zinc-blende ZnTe, chromium-for-zinc substitution (Cr_Zn) by DFT-HSE06 -> zero-phonon line for hole capture in charge state -1 1.29 eV, E_rel (h⁺ capture at q = -1) 0.13 eV, emission peak energy for radiative hole capture in charge state -1 1.16 eV, PL band width W(300 K) for hole capture by the -1 state 0.19 eV
DyAl3Cl12 in P3112, no. 151, silicon-for-aluminum substitution (Si_Al), 6c (0.03, 0.44, 0.27) by r2SCAN+rVV10 with HSE06 band edges (remark: further charges may be stable) -> zero-phonon line for hole capture in charge state -1 3.87 eV, E_rel (h⁺ capture at q = -1) 1.47 eV, mean phonon energy of the q → q + 1 hole-capture transition with q = -1 35 meV, classical barrier ΔEb for non-radiative hole capture in the -1 charge state 0.98 eV, emission peak energy for radiative hole capture in charge state -1 2.40 eV, PL band width W(300 K) for hole capture by the -1 state 0.70 eV
bixbyite scandium(III) oxide, molybdenum interstitial defect (Mo_i) by DD-RSH-CAM (remark: further charges may be stable) -> zero-phonon line for hole capture in charge state +2 3.86 eV, E_rel (h⁺ capture at q = +2) 1.01 eV, emission peak energy for radiative hole capture in charge state +2 2.86 eV, PL band width W(300 K) for hole capture by the +2 state 0.66 eV
ordered W0.875Mo0.125Se2 in P-6m2, no. 187, iron-for-tungsten substitution (Fe_W), 3k site at (0.83, 0.17, 0.5) by r2SCAN+rVV10 with HSE06 band edges -> zero-phonon line for hole capture in charge state -1 0.88 eV, E_rel (h⁺ capture at q = -1) 0.10 eV, mean phonon energy of the q → q + 1 hole-capture transition with q = -1 17 meV, lower bound on the Huang–Rhys factor S for hole capture in charge state -1 5.7, classical barrier ΔEb for non-radiative hole capture in the -1 charge state 1.56 eV, emission peak energy for radiative hole capture in charge state -1 0.78 eV